Calculated properties

Compound & Space group & System & Method & Result & measured \\
\hline
rutile-type SiO$_{2}$ & - & (100) face, slab thickness = 10.5 Å & vdW-DF-cx & ionization potential 8.7 eV & SiO2 (amorphous): ionisation energy = 9.4 eV \\
Li$_{2}$NaAgS$_{2}$ & P$\bar{4}$m2 & - & DFT (LDA) & ω$_{max}$(Γ) of the simulation cell 366.4 cm^-1; mixing energy relative to LiAgS and LiNaS in the F$\bar{4}$3m structure 5.335 meV per atom & - \\
K$_{2}$CuTiS$_{4}$ & P$\bar{6}$m2 & point defect Se$_\text{S}$ (next to 3 Cu), 1/16 substitution & DFT (PBEsol) & unit-cell edge length a 4.084 Å; c-axis length 13.25 Å; avg. dopant–NN distance (3 neighbors) 2.467 Å; relative change in volume per atom 1.181 % & - \\
Janus SnSSe & P3m1 & point defect Sn$_\text{i}^{0}$, +0.8% biaxial strain in the (0001) plane, 27-atom supercell & PBE+D3(BJ) & displacement d$_{max}$ of the most displaced host atom 0.460 Å & - \\